Crystal; Space group; Case; Method; Remark; ¹⁷⁷Hf isotropic hyperfine parameter a_iso [MHz]; Dipolar ¹⁷⁷Hf hyperfine coupling constant T (A∥ = a_iso + 2T) [MHz]
monoclinic HfO2; P21/c; C on O's site next to S on O's site, charge -1, spin 1/2, on the O site with 4 Hf at a mean 2.20 Å and the O site with 3 Hf at a mean 2.08 Å, about C1 symmetry, nucleus: Hf with 6 O at 2.10 to 2.23 Å, 1 C at 2.20 Å and 1 S at 3.02 Å, 2.2 Å from the atom with the most spin; r2SCAN on HSE06 geometries; "this charge is never the stable one; the isotropic part lacks core polarization"; -9.14; 0.94
HfZrO4; Pc; N on O's site next to N on O's site, polar orthorhombic phase, Hf and Zr in alternate (001) planes, charge +1, spin 1/2, on the O site with 1 Hf and 2 Zr at a mean 2.11 Å and the O site with 1 Hf and 2 Zr at a mean 2.11 Å, about C1 symmetry, nucleus: Hf with 6 O at 2.04 to 2.25 Å and 1 N at 2.34 Å, 3.18 Å from the atom with the most spin; DD-PBE0 on HSE06 geometries; the isotropic part lacks core polarization; 82.0; 5.76